{"compound": "Pd_4 on fully CH3-terminated Si(111) (one CH3 on each top Si atom)", "system": "lowest heaped or upright form", "method": "r2SCAN+rVV10", "minimum Pd–Pd distance within the cluster [Å]": 2.53, "d_min to surface H [Å]": 2.06, "Q_Bader of the cluster [e]": -0.02, "net spin magnetisation of the cluster by Hirshfeld partitioning [Bohr magnetons]": 2.1, "adhesion energy of the cluster to the support, without cluster relaxation energy (positive = attractive) [eV]": 1.27}
{"compound": "5-atom palladium nucleus on the surface of monolayer MoS2", "system": "lowest heaped or upright form", "method": "r2SCAN+rVV10", "minimum Pd–Pd distance within the cluster [Å]": 2.58, "d_min to surface S [Å]": 2.24, "Q_Bader of the cluster [e]": 0.48, "net spin magnetisation of the cluster by Hirshfeld partitioning [Bohr magnetons]": 0.0, "adhesion energy of the cluster to the support, without cluster relaxation energy (positive = attractive) [eV]": 5.61}